Calculations on rhombohedral BiAg$_{3}$Se$_{3}$ (R$\bar{3}$, rhombohedral) with r2SCAN+rVV10 yield a band centre from the valence band top (filled shells, Se 4p) of -2.66 eV. With DFT (r2SCAN), we obtain for orthorhombic PaSrS$_{3}$ (Pnma, orthorhombic) a formation energy of -2.1 eV/atom.